DFT results

crystal  space group  system  functional  remark  result
Si4O5N2/Si(001) interface  -  Si atom (bonded to 4 Si at 2.37 to 2.43 Å; 2.9 Å from the defect's centre; 2.1 Å into the Si from the interface) at interstitial H (charge -1; 1.0 Å into the Si from the interface) in a stack  PBEsol ΔSCF on HSE06 geometries  atoms' shifts narrowly missed their lab check; one small model of the interface; a bond of the stack has broken; the frozen core made Si's shifts 12% too large in test molecules  defect-induced shift in the Si 2p binding energy of the same atom -0.41 eV; initial-state Si 2p binding energy shift relative to the same atom in the defect-free structure -0.39 eV; final-state component of the Si 2p CLS vs. the same atom in the defect-free cell -0.02 eV
pseudomorphic Si0.5Ge0.5/Si(001)  -  Si atom (bonded to 2 Si at 2.35 to 2.61 Å and 2 Ge at 2.40 to 2.48 Å; 2.0 Å from the defect's centre; 4.6 Å into the Si0.5Ge0.5 from the interface) at a Si vacancy (charge -2; 3.5 Å into the Si0.5Ge0.5 from the interface) in a stack  PBEsol ΔSCF on HSE06 geometries  atoms' shifts narrowly missed their lab check; one small model of the interface; the frozen core made Si's shifts 12% too large in test molecules  defect-induced shift in the Si 2p binding energy of the same atom -0.58 eV; initial-state Si 2p binding energy shift relative to the same atom in the defect-free structure -0.37 eV; final-state component of the Si 2p CLS vs. the same atom in the defect-free cell -0.21 eV
amorphous HfO2/amorphous SiO2 heterostructure  -  Si atom (bonded to 3 O at 1.59 to 1.61 Å and 1 F at 1.63 Å; bonded to the added F; 1.3 Å into the amorphous SiO2 from the interface) at an O vacancy with added 2 F (charge 0; 0.5 Å into the amorphous HfO2 from the interface) in a stack  PBEsol ΔSCF on HSE06 geometries  atoms' shifts narrowly missed their lab check; one small model of the interface; includes a wider rearrangement of the stack; the frozen core made Si's shifts 12% too large in test molecules  defect-induced shift in the Si 2p binding energy of the same atom 1.16 eV; initial-state Si 2p binding energy shift relative to the same atom in the defect-free structure 0.96 eV; final-state component of the Si 2p CLS vs. the same atom in the defect-free cell 0.20 eV
SiO2 on strained Si0.5Ge0.5(001) lattice-matched in plane to Si  -  Si atom (bonded to 3 O at 1.62 to 1.65 Å and 1 Si at 2.63 Å; 1.4 Å from the defect's centre; 3.3 Å into the amorphous SiO2 from the interface) at an O vacancy (charge 0; 3.0 Å into the amorphous SiO2 from the interface) in a stack  HSE06 ΔSCF  atoms' shifts narrowly missed their lab check; one small model of the interface; the alloy is an ordered stand-in; the frozen core made Si's shifts 12% too large in test molecules; includes this model's interface dipole  Si 2p core-level shift (CLS) from the mean binding energy inside the Si0.5Ge0.5 in the absence of the defect 3.82 eV
Hf0.5Zr0.5O2 on SiO2/Si(001)  -  Si atom (bonded to 4 O at 1.57 to 1.70 Å; 3.5 Å from the defect's centre; 0.9 Å into the amorphous Hf0.5Zr0.5O2 from the SiO2/Hf0.5Zr0.5O2 interface nearest the channel's lower face) at an O vacancy (charge +2; 2.3 Å into the amorphous SiO2 from the SiO2/Hf0.5Zr0.5O2 interface nearest the channel's lower face) in a stack  HSE06 ΔSCF  atoms' shifts narrowly missed their lab check; one small model of the interface; includes a wider rearrangement of the stack; atoms move off their sites; the frozen core made Si's shifts 12% too large in test molecules; includes this model's interface dipole  ΔBE(Si 2p) vs. the interior mean of defect-free Si 3.65 eV
diamond cubic Si  Fd-3m  Te on Si's site next to Zn on Si's site, charge 0, atom: Si with 3 Si at 2.34 to 2.36 Å and 1 Te at 2.59 Å, 2.6 Å from the defect  HSE06 ΔSCF on r²SCAN geometries  such values missed their lab check; one k-point can split like atoms by about 0.3 eV; the frozen core may make Si's shifts 10 to 20% too large  binding-energy shift of the Si 2p photoemission peak from its position in the defect-free material 0.68 eV
amorphous SiO2 between Ru(0001) electrodes with 1.1 more O per nm²  -  Si atom (bonded to 3 O at 1.63 to 1.66 Å and 1 Si at 2.51 Å; 1.4 Å from the defect's centre; 4.8 Å into the amorphous SiO2 from the electrode's outer plane) at an O vacancy (3.8 Å into the amorphous SiO2 from the electrode's outer plane) in a stack  PBEsol ΔSCF on r²SCAN geometries  atoms' shifts narrowly missed their lab check; one small model of the interface; the shift's zero is unsure by a few tenths of an eV; the frozen core made Si's shifts 12% too large in test molecules  Si 2p XPS peak shift toward higher binding energy relative to the mean line of defect-free a-SiO2 at 3–5.5 Å from the metal -0.97 eV; initial-state Si 2p binding-energy shift with respect to the mean peak position 3–5.5 Å from the metal in amorphous SiO2 without the defect -0.22 eV; total minus initial-state Si 2p binding-energy shift, both referenced to the average 3–5.5 Å from the metal in amorphous SiO2 without the defect -0.75 eV
structural model 3 of SiO2 on (001)-oriented Si  -  Si atom (bonded to 1 H at 1.69 Å and 4 Si at 2.34 to 2.49 Å; bonded to the added H; 7.8 Å into the Si from the other interface) at interstitial H (charge -1; 8.9 Å into the Si from the interface) in a stack  r²SCAN ΔSCF on HSE06 geometries  atoms' shifts narrowly missed their lab check; one small model of the interface; the frozen core made Si's shifts 12% too large in test molecules  defect-induced shift in the Si 2p binding energy of the same atom -0.44 eV
nitrogen-containing SiO2 on the ±(0001) surfaces of 4H-SiC  -  Si atom (bonded to 1 H at 1.71 Å and 3 C at 1.83 to 1.85 Å; bonded to the added H; 0.9 Å into the 4H-SiC from the interface at the Si face (0001) of 4H-SiC) at an O vacancy with added H (charge +1; 0.8 Å into the amorphous SiO2 from the interface at the Si face (0001) of 4H-SiC) in a stack  HSE06 ΔSCF  atoms' shifts narrowly missed their lab check; one small model of the interface; a lower structure may be missing; the frozen core made Si's shifts 12% too large in test molecules  Si 2p CLS vs. the mean BE inside defect-free 4H-SiC 1.26 eV
amorphous SiO2/amorphous InGaZnO4 heterostructure  -  Si atom (bonded to 4 O at 1.57 to 1.77 Å; 2.8 Å from the defect's centre; 4.6 Å into the amorphous SiO2 from the interface) at an O vacancy (charge +2; 3.2 Å into the amorphous SiO2 from the interface) in a stack  PBEsol ΔSCF on HSE06 geometries  atoms' shifts narrowly missed their lab check; one small model of the interface; includes a wider rearrangement of the stack; atoms move off their sites; the frozen core made Si's shifts 12% too large in test molecules; not converged with the cell's size  defect-induced shift in the Si 2p binding energy of the same atom 2.01 eV; initial-state Si 2p binding energy shift relative to the same atom in the defect-free structure 2.09 eV
non-crystalline SiO2 on the (-201) plane of beta-phase Ga2O3  -  Si atom (bonded to 4 O at 1.61 to 1.73 Å; 2.9 Å from the defect's centre; 0.3 Å into the amorphous SiO2 from the interface) at an O vacancy (charge +2; 1.3 Å into the amorphous SiO2 from the interface) in a stack  HSE06 ΔSCF  atoms' shifts narrowly missed their lab check; one small model of the interface; includes a wider rearrangement of the stack; atoms move off their sites; the frozen core made Si's shifts 12% too large in test molecules  Si 2p binding energy shift relative to the average inside the defect-free amorphous SiO2 0.93 eV
SiO2 over Si3N4  -  Si atom (bonded to 4 N at 1.71 to 1.84 Å; 3.1 Å from the defect's centre; 6.9 Å into the amorphous Si3N4 from the other interface) at an N vacancy (charge -2; spin moment 1 μB; 4.6 Å into the amorphous Si3N4 from the interface) in a stack  PBEsol ΔSCF on HSE06 geometries  atoms' shifts narrowly missed their lab check; one small model of the interface; the mean of any spin-split line; atoms move off their sites; the frozen core made Si's shifts 12% too large in test molecules  Si 2p binding energy shift relative to the average inside the defect-free amorphous Si3N4 -0.73 eV
4H-SiC  -  pair made of a B-on-C substitution and a Cl-on-C substitution (B_C–Cl_C), 4H polytype, charge 0, on the C site with 4 Si at 1.88 to 1.90 Å and the C site with 4 Si at 1.89 Å, atom: Si with 2 C at 1.83 to 1.84 Å, 1 B at 1.85 Å and 1 Cl at 2.30 Å, 1.9 Å from the defect  r²SCAN ΔSCF  such values missed their lab check; the frozen core may make Si's shifts 10 to 20% too large; less sure, as charge may have moved towards the hole  ΔEB(Si 2p) relative to the same site in the perfect lattice 0.01 eV; Si 2p core-level binding energy shift relative to the average over Si sites in the perfect crystal 0.03 eV; screening contribution to the Si 2p binding-energy shift with respect to the corresponding site in the pristine crystal -0.19 eV
SiO2/GaN(1-100) stack  -  Si atom (bonded to 3 O at 1.57 to 1.85 Å and 1 N at 1.79 Å; 2.2 Å from the defect's centre; 0.7 Å into the amorphous SiO2 from the interface) at an O vacancy (charge +2; 1.4 Å into the amorphous SiO2 from the interface) in a stack  HSE06 ΔSCF  atoms' shifts narrowly missed their lab check; one small model of the interface; the frozen core made Si's shifts 12% too large in test molecules; not converged with the cell's size  defect-induced shift in the Si 2p binding energy of the same atom 2.08 eV
SiO2 on strained Si0.75Ge0.25(110) lattice-matched in plane to Si  -  Si atom (bonded to 1 O at 1.64 Å, 1 N at 1.82 Å and 2 Si at 2.43 to 2.47 Å; bonded to the added N; 0.8 Å into the Si0.75Ge0.25 from the interface) at a Si dangling bond (backed by three Si, a centre of the Pb family) with N in place of the Si (charge 0; 1.2 Å into the Si0.75Ge0.25 from the interface) in a stack  HSE06 ΔSCF  atoms' shifts narrowly missed their lab check; one small model of the interface; the frozen core made Si's shifts 12% too large in test molecules  Si 2p core-level shift (CLS) from the mean binding energy inside the Si0.75Ge0.25 in the absence of the defect 1.89 eV
ZrO2/SiO2 on Si(001)  -  Si atom (bonded to 1 O at 1.70 Å and 2 Si at 2.42 to 2.43 Å; 0.0 Å from the defect's centre; 0.1 Å into the Si from the Si/SiO2 interface at the channel's lower face) at a Si dangling bond (backed by two Si and one O) (charge -1; 0.1 Å into the Si from the Si/SiO2 interface at the channel's lower face) in a stack  HSE06 ΔSCF  atoms' shifts narrowly missed their lab check; one small model of the interface; the frozen core made Si's shifts 12% too large in test molecules  defect-induced shift in the Si 2p binding energy of the same atom -1.63 eV